Q: What does optB88-vdW//PBE0-D3(BJ) give for the gas-phase reaction CH3CCH → CH2CCH + H?
A: The ΔH_rxn at 298 K is 363.4 kJ mol⁻¹.

Task: estimate the PBE0-D3(BJ)//ωB97X-D3(BJ) result for gaseous Pd(hfac)⁻ (singlet, anion of: (hexafluoroacetylacetonato)palladium).
Answer: singlet–triplet electronic energy gap (ET − ES) 0.37 eV

Q: What does ωB97M-V//ωB97X-D3(BJ) give for the gas-phase dissociation ZnCpMe⁺ (rearranged) → ZnCp + CH3⁺ (remark: not checked against measurements)?
A: The fragmentation energy at 0 K is 4.67 eV.

Q: What does DFT-r2SCAN give for a fluorine-for-carbon substitution in 4H-SiC (P6_3mc, No. 186) (4H polytype, charge 0, Cs symmetry, atom: the defect's F, with 1 Si as neighbours)?
A: The maximum eigenvalue of the atom's 3×3 on-site Hessian block (all other atoms frozen) is 20.2 eV/Å², the middle eigenvalue of the on-site force-constant matrix with all other atoms held fixed is 4.92 eV/Å² and the minimum principal value of the onsite force-constant tensor Φii (all other atoms clamped) is 3.93 eV/Å².

Task: estimate the RPBE//rev-vdW-DF2 result for the reaction Mo(PhEt)2(g) + 16 H2O2(g) → Mo(s) + 16 CO2(g) + 26 H2(g) (PhEt: ethylbenzene) (remark: this method missed its lab check, putting depositions too far uphill).
Answer: electronic energy of reaction -42.37 eV, Gibbs free energy of reaction at 200 °C and 1 bar partial pressure of each gas -61.42 eV, Gibbs free energy of reaction at 300 °C and 1 bar partial pressure of each gas -64.36 eV and Gibbs free energy of reaction at 400 °C and 1 bar partial pressure of each gas -67.34 eV

Q: What does HISS give for O_i near the a-Al2O3/a-InGaZn4O7 interface (depth of 5.4 Å in amorphous Al2O3 from interface 2, 1 O neighbor(s) in charge state +2, 4 Al neighbor(s) in charge state -2) (remark: one site in one model; the defect moves or rebonds away from this site; the same calculation in HSE06 missed its lab check)?
A: The Et − Ev (+2/0), a-InGaZn4O7 is 1.28 eV.

Q: What does DFT-HSE06 give for regular network Ga-O bond near the interface of a-InGaZnO4 with an a-Al2O3 overlayer (2.3 Å into the amorphous InGaZnO4 from interface 1, total charge 0, reaction: among the atoms of Ga-O + HF, a step that breaks Ga-O and O-H and forms O-H) (remark: one path at one site in one model; a more direct path may be much lower; not checked against measurements)?
A: The activation energy of the forward reaction is 0.40 eV and the reverse energy barrier is 0.64 eV.

Task: estimate the ωB97X-D3(BJ) result for gaseous SnCl3(dmae) (name: trichloro(2-dimethylaminoethoxo)tin).
Answer: zero-point vibrational energy 4.120 eV

Q: What does optB88-vdW//rev-vdW-DF2 give for an adsorbed layer of CH on Al-terminated Al3Ta(110) (periodic surface cell of 1.4 square nanometres) (remark: not checked against measurements; the surface itself rearranges)?
A: The mean reaction energy per adsorbate for forming the adlayer from CH4(g) and H2(g), at 8.6 nm⁻² is 1.59 eV, the mean reaction energy per adsorbate for forming the adlayer from CH4(g) and H2(g), at 9.3 nm⁻² is 1.62 eV and the mean reaction energy per adsorbate for forming the adlayer from CH4(g) and H2(g), at 10.0 nm⁻² is 1.66 eV.

Task: estimate the HSE06 on r2SCAN geometries result for a Zn atom (bonded to 4 O; 3.91 Å from the defect) at an O vacancy holding two H (charge +2; as one H on metal and a hydroxyl; the missing O was bonded to 4 Zn; nearest metals Zn at 2.1 Å, Zn at 2.2 Å, Zn at 2.3 Å, Zn at 2.8 Å and Zn at 3.7 Å) in Ga-Zn-O in the amorphous phase (Ga:Zn at. ratio 1:5) (remark: such values missed their lab check; a learned potential made the glass).
Answer: zinc-67 quadrupolar coupling C_Q 20.7 MHz

Task: estimate the scalar-relativistic r2SCAN result for the isolated neutral Mo–Mo diatomic system (lowest electronic state identified).
Answer: E_HOMO at R = 0.7 Å -2.74 eV, E_HOMO at R = 0.8 Å -3.34 eV, E_HOMO at R = 0.9 Å -3.55 eV, E_HOMO at R = 1 Å -3.60 eV, E_HOMO at R = 1.1 Å -3.63 eV and E_HOMO at R = 1.2 Å -3.67 eV

Task: estimate the HSE06 on r2SCAN geometries (VASP) result for Ga on Si's site at the coherent twin boundary on (111) in Si (Fd-3m, No. 227) (q = 0, with its own carrier (heavy-doping limit), referenced to the same site in the bulk) (remark: not checked against measurements; the cell has little or no gap).
Answer: segregation energy in a hexagonally stacked layer 1.2 Å from the fault centre -0.069 eV and relative energy of the site with local cubic stacking at a distance of 2.0 Å from the middle of the fault -0.047 eV

Q: What does HSE06-D3(BJ)//r2SCAN+rVV10 with a ωB97M-V cluster correction give for the etch step (*NH)(*O)2SiF + CH3F(g) → (*NH)(*O)SiF2 + *OCH3 (CH3F breaking the Si-O back bond; NH in place of one of the site's O neighbours) on low-cristobalite SiO2(101) carrying 4.9 single silanol (≡Si–OH) sites per nm² (lateral cell size: 1.63 nm²) (remark: not checked against measurements)?
A: The energy of adsorption before reaction (negative = favourable) is -0.41 eV and the reaction energy ΔEr (product relative to isolated reactants) is 1.05 eV.

Q: What does a collision-limit estimate on ωB97M-V//PBE0-D3(BJ) give for the gas-phase reaction ScCp2(vinyl) → ScCp2 + vinyl (remark: not checked against measurements)?
A: The log10(k∞,max/s⁻¹) at 200 °C is -13.4, the log10(k∞,max/s⁻¹) at 300 °C is -7.7 and the log10(k∞,max/s⁻¹) at 400 °C is -3.7.

Task: estimate the transition-state theory on HSE06-D3(BJ) on r2SCAN+rVV10 geometries result for one Ne atom on free-standing monolayer h-BN with a four-atom hole (one N and its three neighbours) whose 6 rim atoms are replaced by O (remark: not checked against measurements; rough, by a factor of ten or more; no tunnelling).
Answer: log10 of the through-sheet barrier-crossing rate (s⁻¹ per pore, from the gas phase at 1 bar, 25 °C) 1.4 and log10 of the through-sheet barrier-crossing rate (s⁻¹ per pore, from the gas phase at 1 bar, 400 °C) 4.3

Task: estimate the DFT (LDA) result for polar orthorhombic (Pca21) HfO2 with Gd on 6.25% of the cation sites and compensating vacancies on 1.56% of the O sites (ε_biax = -1%, (111) film, one Hf30Gd2O63 SQS, monodomain, axes: 1 long, 3 along P (P = 0 in fluorite)) (remark: not checked against measurements).
Answer: stiffness tensor element c44 91 GPa, stiffness tensor element c55 92 GPa and stiffness tensor element c66 131 GPa